DFT results

* ordered Mg₀.₅Zn₀.₅O (space group Cmmm), neutral O vacancy (VO) (site 3 of 4), 24-atom cell, μi = μi(pure element): DFT-HSE06 (remark: doubtful: it includes the strain energy of another functional's geometry) formation energy E_f 5.07 eV